* monoclinic CoPd3GeSi3 (Pm, No. 6): DFT-PBEsol shortest Ge–neighbor distance in the first coordination shell 2.385 Å, longest center-to-vertex distance in the Ge coordination polyhedron 2.543 Å
* monoclinic ordered Si2.5Ge0.5N4 (Pm, No. 6): DFT-PBEsol shortest Ge–neighbor distance in the first coordination shell 1.800 Å, longest center-to-vertex distance in the Ge coordination polyhedron 1.834 Å
* monoclinic TiVSiGe (Pm, No. 6): DFT-PBEsol shortest Ge–neighbor distance in the first coordination shell 2.543 Å, longest center-to-vertex distance in the Ge coordination polyhedron 2.952 Å
* monoclinic Ge2BiSb3Te8 (Pm, No. 6): rev-vdW-DF2 shortest Ge–neighbor distance in the first coordination shell 2.844 Å, longest center-to-vertex distance in the Ge coordination polyhedron 2.874 Å
* monoclinic ordered Sn0.5Ge0.5S0.25Se0.75 (Pm, No. 6): r2SCAN+rVV10 shortest Ge–neighbor distance in the first coordination shell 2.418 Å, longest center-to-vertex distance in the Ge coordination polyhedron 2.584 Å
* ZrGeSi (C2/c): DFT-PBEsol shortest Ge–neighbor distance in the first coordination shell 2.672 Å, longest center-to-vertex distance in the Ge coordination polyhedron 3.418 Å
* Ge3Cl8 (P21/c): rev-vdW-DF2 shortest Ge–neighbor distance in the first coordination shell 2.275 Å, longest center-to-vertex distance in the Ge coordination polyhedron 2.487 Å
* monoclinic Sn5Ge5Si2 (Cm, No. 8): DFT-PBE shortest Ge–neighbor distance in the first coordination shell 2.455 Å, longest center-to-vertex distance in the Ge coordination polyhedron 2.742 Å
* monoclinic PdNiGeSi (Pm, No. 6): DFT (LDA) shortest Ge–neighbor distance in the first coordination shell 2.361 Å, longest center-to-vertex distance in the Ge coordination polyhedron 2.785 Å
* monoclinic Pt3NiGeSi3 (Pm, No. 6): DFT (r2SCAN) shortest Ge–neighbor distance in the first coordination shell 2.430 Å, longest center-to-vertex distance in the Ge coordination polyhedron 2.645 Å
* monoclinic ordered Sn0.125Ge0.125Si0.75 (Cm, No. 8): DFT-PBE shortest Ge–neighbor distance in the first coordination shell 2.390 Å, longest center-to-vertex distance in the Ge coordination polyhedron 2.449 Å
* monoclinic PbGeCSi (Pm, No. 6): DFT-PBEsol shortest Ge–neighbor distance in the first coordination shell 2.369 Å, longest center-to-vertex distance in the Ge coordination polyhedron 2.497 Å
* monoclinic GeCTe4 (C2, No. 5): DFT-PBE shortest Ge–neighbor distance in the first coordination shell 2.629 Å, longest center-to-vertex distance in the Ge coordination polyhedron 2.748 Å
* GeSi2O6 (C222), -2.25% biaxial strain in the (001) plane: DFT-PBEsol (remark: doubtful) shortest Ge–neighbor distance in the first coordination shell 1.727 Å, longest center-to-vertex distance in the Ge coordination polyhedron 1.727 Å
* monoclinic Ge2SiN4 (P21/m, No. 11): DFT (LDA) shortest Ge–neighbor distance in the first coordination shell 1.815 Å, longest center-to-vertex distance in the Ge coordination polyhedron 1.845 Å
* Ni4SiGe3 (Pm): DFT-PBEsol shortest Ge–neighbor distance in the first coordination shell 2.317 Å, longest center-to-vertex distance in the Ge coordination polyhedron 2.799 Å
* monoclinic ordered PbSi0.5Ge1.5 (Cm, No. 8): DFT-PBEsol shortest Ge–neighbor distance in the first coordination shell 2.409 Å, longest center-to-vertex distance in the Ge coordination polyhedron 2.726 Å
* monoclinic Ge2Sb2Se5 (Cm, No. 8): DFT (r2SCAN) shortest Ge–neighbor distance in the first coordination shell 2.532 Å, longest center-to-vertex distance in the Ge coordination polyhedron 3.277 Å
* monoclinic ordered Ge0.5Si0.5O2 (C2, No. 5): DFT-PBE shortest Ge–neighbor distance in the first coordination shell 1.754 Å, longest center-to-vertex distance in the Ge coordination polyhedron 1.759 Å
* Mg2GeSnO6 (Cc): DFT (r2SCAN) shortest Ge–neighbor distance in the first coordination shell 1.740 Å, longest center-to-vertex distance in the Ge coordination polyhedron 1.807 Å
* Pd2Ni2GeSi3 (Pm): DFT-PBEsol shortest Ge–neighbor distance in the first coordination shell 2.330 Å, longest center-to-vertex distance in the Ge coordination polyhedron 2.525 Å
* monoclinic PtPd3SiGe3 (Pm, No. 6): DFT-PBE shortest Ge–neighbor distance in the first coordination shell 2.524 Å, longest center-to-vertex distance in the Ge coordination polyhedron 2.982 Å
* monoclinic ordered Sn0.75Ge0.25 (C2/c, No. 15): DFT-PBEsol shortest Ge–neighbor distance in the first coordination shell 2.677 Å, longest center-to-vertex distance in the Ge coordination polyhedron 3.126 Å
* monoclinic ordered Ge0.25Si0.75O2 (P2/m, No. 10): DFT-PBEsol shortest Ge–neighbor distance in the first coordination shell 1.843 Å, longest center-to-vertex distance in the Ge coordination polyhedron 1.925 Å